## V4SnN2O (P-6m2, no. 187), lattice fixed to that of Ti4SnN2O
OFR2 results
calculated E_gap: 0.00 eV

## InSbO2 (R-3m)
HSE06 results
calculated E_gap: 0.00 eV

## BaSrMgIn (F-43m)
LDA results
calculated E_gap: 0.00 eV

## Cu4Zn2Si2Se5S3 (P1, no. 1), strained +6.75% in shear between [001] and [100]
HSE06 results
calculated E_gap: 2.05 eV

## PbAl2ZrO6 (P-3m1)
TM results
calculated E_gap: 0.60 eV

## PtAu2In (I-4m2, no. 119)
AM05 results
calculated E_gap: 0.00 eV

## HfZrCu (I4mm, no. 107)
AM05+SOC results
calculated E_gap: 0.00 eV

## LiCa2AgBr6 (R3, no. 146), under uniaxial strain of +1.5% in the [1-100] direction
HSE06 results
calculated E_gap: 4.58 eV

## Y2SnTe4 (C2/m)
HSE06 results
calculated E_gap: 0.89 eV

## Ag2HgCl2Br2 (C2, no. 5), strained +2.25% in shear between [001] and [010]
SCAN results
calculated E_gap: 1.48 eV

## CsNa2ScCl6 (R3, no. 146)
HISS results
calculated E_gap: 6.48 eV

## VGe2 (I4/mmm), +3.6% shear strain between [001] and [110]
HSE06 results
calculated E_gap: 0.00 eV

## CdMgSTe (Pmm2, no. 25)
revPBE0 results
calculated E_gap: 2.66 eV

## PbGe2S2Se (Cmc2_1, no. 36), lattice fixed to that of PbSn2S2Se
HSE06 results
calculated E_gap: 1.78 eV

## PtNi3O6 (R3, no. 146), +3% biaxial strain in (0001), no Poisson relaxation
LDA+U results
calculated E_gap: 0.35 eV

## K3RbGe2As4 (Cm), +1% uniaxial strain along [100]
HSE06 results
calculated E_gap: 1.60 eV

## rutile-type RuO2, (110) biaxial strain, ε = +2%
HSE06 results
calculated E_gap: 0.00 eV
measured: unstrained RuO2 (rutile, P42/mnm): band gap = 0 eV (metallic, no gap)

## MnCuPt8 (P4/m, no. 83)
AM05 results
remark: not the ground state
calculated E_gap: 0.00 eV

## Ba2Sr2In3GaAl4 (I4mm, no. 107)
HSE06 results
calculated E_gap: 0.00 eV

## Sr2IrZn (Amm2)
HISS+SOC results
calculated E_gap: 0.00 eV

## RbKLi2Se2 (P4mm, no. 99), (110) biaxial strain, ε = +1.5%
HSE06 results
calculated E_gap: 3.22 eV

## MgBeGe2As4 (I-4, no. 82)
LDA results
calculated E_gap: 0.50 eV

## HfSn2GeO8 (Cmm2, no. 35)
evGW0@r2SCAN results
calculated E_gap: 4.11 eV

## MgHg4S4Se (R3m), -1.6% biaxial strain in the (0001) plane
HSE06 results
calculated E_gap: 0.78 eV